{"compound": "Ag2B2S3Se", "space_group": "C2", "method": "GGA-PBEsol", "volume [Å³/atom]": 16.3}
{"compound": "Mg2PbSnSe4", "space_group": "Pmm2", "method": "GGA-PBEsol", "volume [Å³/atom]": 24.1}
{"compound": "Cd5Mg2STe6", "space_group": "R3m", "method": "r²SCAN", "energy of formation [eV/atom]": -0.73}
{"compound": "Al2GaZr", "space_group": "I4/mmm", "method": "HSE", "lowest optical phonon at the zone centre (negative if imaginary) [cm⁻¹]": 79.83}
{"compound": "perovskite cadmium metastannate", "method": "r²SCAN", "remark": "without LO-TO splitting", "top optical phonon [cm-1]": 713}
{"compound": "Ga2InP3", "space_group": "P3m1", "system": "biaxial ε∥ = +1.6%, (0001) plane", "method": "SG4", "volume [Å³/atom]": 22.2}
{"compound": "PbSSnTe", "space_group": "P21/m", "method": "r²SCAN", "energy of formation [eV/atom]": -0.45}
{"compound": "HfI6Rb2", "space_group": "R-3", "method": "HSE06+D3", "calculated smallest direct gap [eV]": 3.224}
{"compound": "AgAlCu2", "space_group": "I-4m2", "method": "HSE", "calculated band gap [eV]": 0.00}
{"compound": "ordered Sn0.25Si0.75", "space_group": "P-6m2", "system": "uniaxial [0001] strain of +1%", "method": "GGA-PBEsol", "remark": "without LO-TO splitting", "top optical phonon [cm-1]": 454}
{"compound": "Al2GaN3", "space_group": "Imm2", "system": "under 20 GPa", "method": "r²SCAN", "remark": "without LO-TO splitting", "top optical phonon [cm-1]": 817}
{"compound": "AgV5", "space_group": "Cmmm", "method": "GGA-PBEsol", "lowest optical phonon at the zone centre (negative if imaginary) [cm⁻¹]": 116.1, "electron-phonon coupling constant λ": 0.524, "electrons' mean free path at 300 K [nm]": 3.080}
{"compound": "PtRuSc2", "space_group": "P4/mmm", "system": "biaxial ε∥ = +2%, (100) plane", "method": "PET-OMAD-S (machine-learned potential)", "remark": "without LO-TO splitting", "top optical phonon [cm-1]": 318}
{"compound": "PbHg2S3", "space_group": "Cc", "system": "on the lattice of CdHg2S3", "method": "PBE0", "remark": "doubtful: a control may not isolate what it is meant to, or may not be quite as described", "calculated band gap [eV]": 2.79}
{"compound": "MgScInGa", "space_group": "Pmmm", "method": "PET-OMat-S (machine-learned potential)", "remark": "without LO-TO splitting", "top optical phonon [cm-1]": 272}
{"compound": "ordered CaSe0.5Te0.5", "space_group": "P-6m2", "method": "rMS-RPBEl", "calculated smallest direct gap [eV]": 3.030}
{"compound": "AlNiRuSc", "space_group": "F-43m", "method": "LDA", "lowest optical phonon at the zone centre (negative if imaginary) [cm⁻¹]": 199.6}
{"compound": "ordered Ga0.4Al0.6As", "space_group": "I-4m2", "method": "r²SCAN", "lowest optical phonon at the zone centre (negative if imaginary) [cm⁻¹]": 69.75, "mean electronic relative permittivity": 9.365, "long-wavelength refractive index (mean over directions)": 3.060}
{"compound": "chalcopyrite BeGeN2", "method": "revTPSS", "remark": "doubtful: it includes the strain energy of another functional's geometry", "energy of formation [eV/atom]": -0.62}
{"compound": "CaAuZn2Si", "space_group": "I4mm", "system": "-3.6% uniaxial strain along [100]", "method": "PET-OMAD-S (machine-learned potential)", "energy relative to the unstrained cell [meV/atom]": 5.994, "uniaxial stress, positive in tension [GPa]": -2.845}
{"compound": "Au2SiTe4Zn", "space_group": "I-42m", "method": "rev-vdW-DF2", "volume [Å³/atom]": 30.5}
{"compound": "AgAl2IS3", "space_group": "Cm", "method": "SCAN0", "calculated band gap [eV]": 3.90}
{"compound": "Zr2Ir2BiSb", "space_group": "P-4m2", "method": "LDA (VWN)", "mean electron mass [m_e]": 0.16}
{"compound": "RaSSrTe", "space_group": "R3m", "method": "r²SCAN", "lowest optical phonon at the zone centre (negative if imaginary) [cm⁻¹]": 67.36, "mean electronic relative permittivity": 4.884, "long-wavelength refractive index (mean over directions)": 2.210, "birefringence (extraordinary less ordinary index)": 0.001}